formula; system; theory; theoretical band gap [eV]
ScAlO3; slab model of the (010) surface, ~8 Å thick, indexed on the ordered crystal's axes; HISS+SOC; 5.57